With DFT (r2SCAN), we obtain for CoMn4SiB2 (space group C2/m) a shear modulus of 127 GPa and a Young's modulus of 303 GPa.
With DFT (r2SCAN), we obtain for Cu4PdAl5O10 (space group C2/m) (remark: the magnetic order is undecided) a largest atomic moment of 0.09 μB, a magnetisation of 0.02 T, a size of the spin polarisation at Fermi level of 45 % and a lead of parallel spins over the best other order of 1 meV per magnetic atom.
Calculations on ZrScMgN3 (space group Cmcm) with DFT (r2SCAN) yield a density of 4.91 g/cm³, an energy above competing phases of 7 meV/atom and a cohesive energy of 6.09 eV/atom.
With DFT (r2SCAN), we obtain for GaCu3O6 (space group R3) a density of 6.24 g/cm³, an energy above competing phases of 74 meV/atom and a cohesive energy of 4.07 eV/atom.
Calculations on silicon(II) sulfide (SiS) (space group C2/c) with r2SCAN+rVV10 yield a volume of 21.6 Å³/atom.
With DFT (r2SCAN), we obtain for NiFe3Y6 (space group Amm2) a formation energy of 0.06 eV/atom.
Calculations on AuCrF7 (space group C2/c) with r2SCAN+U+rVV10 yield a formation energy of -1.91 eV/atom.
Calculations on triiron tetraselenide (Fe3Se4) (space group C2/m) with DFT (r2SCAN) yield a shear modulus of 15 GPa and a Young's modulus of 39 GPa.
Calculations on Pd2CoTe2 (space group C2) with DFT (r2SCAN) yield a bulk modulus of 76 GPa.
Calculations on ZrScY2O5N (space group P21) with DFT (r2SCAN) yield a formation energy of -3.44 eV/atom.
With DFT (r2SCAN), we obtain for Al2MnMgO6 (space group R-3) a formation energy of -2.83 eV/atom.
Calculations on Bi3InZn3 (space group P-62m) with r2SCAN+rVV10 yield a density of 9.35 g/cm³, an energy above competing phases of 210 meV/atom, a cohesive energy of 1.99 eV/atom and a states at Fermi level of 0.40 per eV per atom.
With r2SCAN+rVV10, we obtain for BiHg3SeS3Br (space group P63mc) (remark: without LO-TO splitting) a highest zone-center phonon frequency of 321 cm-1.
With hybrid DFT (HSE06), we obtain for NbCo2BaN3 (space group P21/c) a calculated band gap of 0.95 eV.
Calculations on MnTeO4 (space group I41md) with r2SCAN+U (remark: the magnetic order is undecided) yield a largest atomic moment of 3.86 μB, a magnetisation of 0.76 T, a size of the spin polarisation at Fermi level of 41 % and a lead of parallel spins over the best other order of 4 meV per magnetic atom.
With DFT (r2SCAN), we obtain for Nb4Si (space group P4bm) (spin polarization neglected) a volume of 17.1 Å³/atom.
Calculations on Ti2Co3YN4 (space group Amm2) with DFT (r2SCAN) yield a density of 6.28 g/cm³, an energy above competing phases of 120 meV/atom, a cohesive energy of 5.77 eV/atom and a states at Fermi level of 0.29 per eV per atom.
With DFT (r2SCAN), we obtain for Ta2FeMnBa4O12 (space group P42/mmc) a largest altermagnetic splitting of 0.65 eV, a mean altermagnetic splitting of 0.220 eV and a lead of the best altermagnetic order over the best other of 4.1 meV per magnetic atom.
Calculations on the (221) face of Fe13Si2 (space group P-1) with DFT (r2SCAN) yield a work function of 4.73 eV.
With DFT (r2SCAN), we obtain for Zn3Mn2V5 (space group Pm) a net magnetic moment of 0.00 μB/atom.
Calculations on Nb3TaTiTe2Se6 (space group P63/mmc) with DFT (PBEsol) (remark: the magnetic order is undecided) yield a largest atomic moment of 0.22 μB, a magnetisation of 0.00 T, a size of the spin polarisation at Fermi level of 0.00 % and a lead of parallel spins over the best other order of -2 meV per magnetic atom.
Calculations on CaNiScO4 (space group C2/c) with r2SCAN+U yield a formation energy of -2.53 eV/atom.
Calculations on InAuPbO5 (space group P-1) with r2SCAN+rVV10 yield a volume of 13.2 Å³/atom.
With DFT (r2SCAN), we obtain for Sc4Si3 (space group Pnma) a volume of 19.1 Å³/atom.